Simulation summary

| Compound | Symmetry | Case | Theory | Remark | Substitutional energy [eV] |
|---|---|---|---|---|---|
| MgMnHfSe$_{4}$ | Imma | In dopant on a Mn site, 1-in-4 replacement | r2SCAN+rVV10 | doubtful: it includes the strain energy of another functional's geometry | 1.0 |
| Ag6InSb | P-6m2 | Cd substituting for Ag (site 1 of 2), 1 in 18 | HSE06 | doubtful: it includes the strain energy of another functional's geometry | 0.1 |
| HgSnAs$_{2}$ | I-42d | Sb dopant on a Sn site, 1-in-8 replacement | BEEF-vdW | doubtful: it includes the strain energy of another functional's geometry | 0.7 |
| 1T-silicon ditelluride | - | Re dopant on a Si site, 1-in-9 replacement | rev-vdW-DF2 | doubtful: it relaxed to a cell whose proportions differ from the given one's by over 8% | 0.1 |
| FeAl$_{6}$ | Cmcm | Mn dopant on a Fe site, 1-in-4 replacement | PBEsol | - | 0.1 |
| Y$_{2}$Ni$_{4}$ZnGe$_{3}$ | C222 | Cu dopant on a Ni site (site 2 of 3), 1-in-12 replacement | PBEsol | - | 0.4 |
| orthorhombic beryllium silicon nitride | - | Te dopant on a Be site, 1-in-8 replacement | r2SCAN-L | doubtful: it includes the strain energy of another functional's geometry | 10.6 |
| AgNCO | P2$_{1}$/m | Ge dopant on a N site, 1-in-8 replacement | rVV10 | - | 2.2 |
| CuPN2 | I-42d | Al substituting for Cu, 1 in 8 | PBEsol | - | 2.0 |
| NbPd14Ag | P4/mmm | Zn substituting for Pd (site 1 of 5), 1 in 28 | PET-OMat-S (machine-learned potential) | - | -1.3 |
| monoclinic Y4SiPTe2 | P2/m | In_Si, 1/4 substitution | r²SCAN | - | 1.5 |
| anticotunnite lithium oxide | - | Rb dopant on a Li site (3-fold site), 1-in-32 replacement | r²SCAN | - | 4.0 |
| AuAl | P-31m | Cd dopant on an Al site, 1-in-18 replacement | r2SCAN+SOC | doubtful: it includes the strain energy of another functional's geometry | 0.9 |
| Hf4MoC3N2 | R-3m | B substituting for N, 1 in 6 | HSE06 | doubtful: it includes the strain energy of another functional's geometry | 2.6 |
| L12 Ni$_{3}$Sn | - | Ga dopant on a Ni site, 1-in-24 replacement | r²SCAN | - | 0.1 |
| FeIr$_{7}$ | I4/mmm | Ru dopant on a Fe site, 1-in-4 replacement | LDA | doubtful: it includes the strain energy of another functional's geometry | 0.1 |
| In2Si2O7 | C2/m | Bi substituting for In, 1 in 6 | HSE06 | - | 1.4 |
| Hf$_{5}$Pd$_{3}$ | P4/mmm | Pt dopant on a Pd site (site 1 of 2), 1-in-12 replacement | r²SCAN | - | -0.9 |
| CaLaPt4Sn2 | P-6m2 | Pb substituting for Sn, 1 in 8 | PBEsol | - | 0.9 |
| In$_{6}$GaPAs$_{6}$ | Imm2 | Mg dopant on an In site (site 4 of 6), 1-in-12 replacement | r²SCAN | - | 0.2 |
| V$_{3}$MnIr$_{4}$ | Cmmm | Ni dopant on an Ir site (site 2 of 2), 1-in-16 replacement | r²SCAN | doubtful | 0.7 |
| Ca$_{3}$Mg$_{4}$Ge$_{4}$ | C2/m | Al dopant on a Ge site (6-fold site), 1-in-12 replacement | SevenNet-l3i5 (machine-learned potential) | - | 1.2 |
| wurtzite boron phosphide | - | Li dopant on a B site, 1-in-24 replacement | SCAN+rVV10 | doubtful: it includes the strain energy of another functional's geometry | 3.9 |
| CaCuSb | P6$_{3}$/mmc | Bi dopant on a Ca site, 1-in-8 replacement | PET-MAD-S 1.6 (machine-learned potential) | - | 3.5 |